{"formula": "rearranged form of bare monoclinic HfO2(001), then modified (added HCl: 0.9 per nm²)", "case": "recoil ejection of OH from the surface, single 7.646 eV recoil event, entire OH fragment knocked perpendicularly away from the surface, initially held by 2 O–Hf bonds with its O atom 0.94 Å lower than the highest atom, lateral cell area 1.06 nm², 0 K", "xc": "r²SCAN molecular dynamics", "rise of the OH (at 5.94 fs) [Å]": 0.54, "rise of the OH (at 12.77 fs) [Å]": 1.07, "rise of the OH (at 21.07 fs) [Å]": 1.58, "rise of the OH (at 30.07 fs) [Å]": 2.02, "rise of the OH (at 43.57 fs) [Å]": 2.55, "rise of the OH (at 57.02 fs) [Å]": 3.01}